Simulation summary

Task: estimate the hybrid DFT (HSE06) result for monoclinic SrPbC$_4$N$_4$S$_4$ (space group #5).
Answer: theoretical smallest direct gap 3.966 eV

Q: What does DFT (r2SCAN) give for B19 MoRh (space group Pmma) (+2.4% uniaxial strain along [010])?
A: The lowest optical phonon at the zone centre (negative if imaginary) is 33.73 cm⁻¹.

Task: estimate the hybrid DFT (HSE06) result for tetragonal NiPdAu$_2$In$_8$ (space group #139) (fixed NiPdAu$_2$Sn$_8$ cell).
Answer: density of states within about 0.4 eV of the Fermi level 0.330 states/eV per atom

Q: What does DFT (PBEsol) give for Y2ScInN4 (space group P4/mmm)?
A: The volume is 13.2 Å³/atom.

Q: What does HSE12s give for Ge2MnSe4 (space group R-3m) (at 1 GPa)?
A: The largest spin moment on one atom is 4.381 μB.

Task: estimate the r2SCAN-L result for tetragonal ordered Hf$_{0.5}$Ti$_{0.5}$Ga (space group #123).
Answer: density of states within about 0.2 eV of the Fermi level 0.617 states/eV per atom and mean Fermi velocity 5.121 10⁵ m/s

Q: What does DFT (r2SCAN) give for MgCd2SSe2 (space group P3m1)?
A: The hole mass (harmonic mean over directions) is 0.581 m_e.

Q: What does DFT (PBEsol) give for monoclinic Y$_2$AlInO$_6$ (space group #14) (fixed Sc$_2$AlInO$_6$ cell)?
A: The lowest optical phonon at the zone centre (negative if imaginary) is 103.0 cm⁻¹, the mean electronic relative permittivity is 4.328 and the long-wavelength refractive index (mean over directions) is 2.080.

Q: What does PET-MAD-S 1.6 (machine-learned potential) give for CsHgInBr6 (space group P312)?
A: The volume is 39.9 Å³/atom.

Q: What does r2SCANh give for monoclinic CuAgGeS$_2$Te (space group #8) ((010) biaxial strain, ε = -1.5%)?
A: The theoretical band gap is 1.13 eV.

Q: What does DFT (r2SCAN) give for orthorhombic HfZrN (space group #31)?
A: The phonon-limited resistivity at 300 K is 33.4 μΩ cm.

Task: estimate the DFT-LDA result for Hf$_2$BSe MAX phase.
Answer: density of states within about 0.2 eV of the Fermi level 0.424 states/eV per atom

Q: What does r2SCANh give for trigonal Sc$_2$InAl$_3$N$_6$ (space group #164)?
A: The theoretical smallest direct gap is 3.150 eV.

Task: estimate the AM05 result for Hf3Zn2Ga (space group P-3m1).
Answer: theoretical band gap 0.00 eV

Q: What does SevenNet-0+D3(BJ) (machine-learned potential) give for CAl4Cl6O (space group R3m) (remark: without LO-TO splitting)?
A: The top optical phonon is 2255 cm-1.

Task: estimate the SevenNet-l3i5 (machine-learned potential) result for hexagonal BaZnGa (space group #187).
Answer: elastic constant C44 13.27 GPa, Poisson's ratio (Hill average) 0.334, longitudinal speed of sound in a polycrystal 3.091 km/s, transverse speed of sound in a polycrystal 1.544 km/s and elastic Debye temperature 166.8 K

Q: What does DFT-LDA give for monoclinic CdC$_2$N$_2$Se$_2$ (space group #15)?
A: The theoretical smallest direct gap is 1.720 eV.

Q: What does PET-MAD-S 1.6 (machine-learned potential) give for tetragonal Hg$_4$SSe$_2$Te (space group #115) (fixed Cd$_4$SSe$_2$Te cell) (remark: without LO-TO splitting)?
A: The top optical phonon is 228 cm-1.

Q: What does HSE03 give for cubic ScMnNi$_4$ (space group #216)?
A: The density of states within about 0.2 eV of the Fermi level is 0.422 states/eV per atom, the spin polarisation near the Fermi level is -46.04 % and the largest spin moment on one atom is 4.347 μB.

Q: What does OFR2 give for HfZr3Pd8 (space group Immm)?
A: The density of states within about 0.4 eV of the Fermi level is 0.543 states/eV per atom.

Task: estimate the r2SCAN+D3(BJ) result for monoclinic La$_2$AlSbTe$_6$ (space group #8).
Answer: volume 36.0 Å³/atom

Task: estimate the LAK result for tetragonal CdZr (space group #129).
Answer: volume 23.4 Å³/atom

Task: estimate the mBEEF result for tetragonal ordered Ta$_{0.375}$Nb$_{0.625}$ (space group #123).
Answer: density of states within about 0.2 eV of the Fermi level 1.466 states/eV per atom

Task: estimate the DFT (r2SCAN) result for Cd2HgSe3 (space group P-4m2).
Answer: density 6.304 g/cm³, mean distance to the nearest neighbour 2.659 Å, lattice constant a 4.353 Å, lattice constant c 18.41 Å and mean distance from the Se site to its 4 nearest neighbours 2.663 Å

Task: estimate the PET-OMat-S (machine-learned potential) result for tetragonal TiWCu$_2$Ge$_4$ (space group #99).
Answer: shear modulus (Hill average) 52.90 GPa, Young's modulus (Hill average) 139.5 GPa, elastic constant C11 172.7 GPa, elastic constant C12 125.4 GPa, elastic constant C13 95.50 GPa and elastic constant C33 176.4 GPa

Task: estimate the MACE-MPA-0 (machine-learned potential) result for tetragonal Hf$_4$TaW$_3$Si$_4$ (space group #121) (remark: without LO-TO splitting).
Answer: top optical phonon 348 cm-1

Q: What does MS-PBEl give for gamma′-TiCo$_3$ (remark: doubtful)?
A: The net moment is 0.71 μB/atom.

Q: What does DFT (PBEsol) give for CsNaPtH2 (space group R3m)?
A: The mean electronic relative permittivity is 3.779 and the long-wavelength refractive index (mean over directions) is 1.944.

Q: What does PET-MAD-S 1.6 (machine-learned potential) give for rhombohedral ordered CdS$_{0.8}$Te$_{0.2}$ (space group #160)?
A: The shear modulus (Hill average) is 14.80 GPa, the Young's modulus (Hill average) is 40.71 GPa, the elastic constant C11 is 75.84 GPa, the elastic constant C12 is 47.30 GPa, the elastic constant C13 is 40.36 GPa and the elastic constant C33 is 82.99 GPa.

Q: What does DFT (PBEsol) give for tetragonal Cd$_2$AgGaTe$_4$ (space group #121) (remark: without LO-TO splitting)?
A: The top optical phonon is 195 cm-1.

Task: estimate the PET-OMat-S (machine-learned potential) result for trigonal NiCu$_2$Al$_3$ (space group #164).
Answer: elastic constant C44 41.31 GPa, Poisson's ratio (Hill average) 0.349, longitudinal speed of sound in a polycrystal 5.765 km/s, transverse speed of sound in a polycrystal 2.774 km/s and elastic Debye temperature 397.7 K

Task: estimate the PET-OMat-S (machine-learned potential) result for cubic AuSnSb (space group #216).
Answer: longitudinal speed of sound in a polycrystal 2.963 km/s, transverse speed of sound in a polycrystal 0.962 km/s and elastic Debye temperature 109.0 K